Crystal  System  Method  Remark  E$_B$(Hf 4f7/2) − E$_B$(substrate Hf 4f7/2) [eV]  Initial-state Hf 4f7/2 chemical shift referenced to the substrate signal [eV]  Hf 4f7/2 core-level shift from the substrate line (final-state part only) [eV]
hydroxylated monoclinic HfO2(001), with 7.6 bridging OH per nm²  surface Hf atom (bonded to 6 O, and to F of the adsorbate; 1.1 Å below the adsorbate-free surface's top heavy atom) beside reacted MoF6 (split into F5MoO (with O from the slab, on Hf) and F (on Hf)), coverage 0.95 per nm²  r2SCAN ΔSCF on r2SCAN+rVV10 geometries  its lab check passed, but had no case like this; other products may be lower; less sure for a transition metal in a compound  0.01  -0.24  0.25